Computed values

| compound | space group | theory | result |
|---|---|---|---|
| KInGeO4 | P21/m | HSE06 | calculated bandgap energy 3.70 eV |
| CaCoF5 | C2/m, monoclinic | HSE06 | calculated bandgap energy 4.52 eV |
| CaAg4F6 | P1, triclinic | HSE06 | calculated smallest valence-to-conduction band separation at the same k-point 2.57 eV; calculated Eg^SOC 2.36 eV |
| Sr2SbCl | I41/amd | r2SCAN+rVV10 | energy offset between the first and second valence bands 0.00 eV |
| SrAu4Si | Cmcm | r²SCAN | reflectance at 450 nm 59 %; reflectance at 550 nm 64 %; reflectance at 633 nm 68 %; reflectance at 650 nm 69 % |
| SrCu3 | Pmmn, orthorhombic | r²SCAN | cell volume per atom 19.6 Å3/atom |
| La6As2PCl3 | C2/m, monoclinic | HSE06 | calculated bandgap energy 0.00 eV |
| TmAu3Al7 | R-3c, rhombohedral | r²SCAN | elastic stiffness C11 184 GPa; elastic stiffness C12 76.7 GPa; elastic stiffness C13 69.5 GPa; elastic stiffness C33 243 GPa; elastic stiffness C44 81.7 GPa; elastic stiffness C14 -2.1 GPa |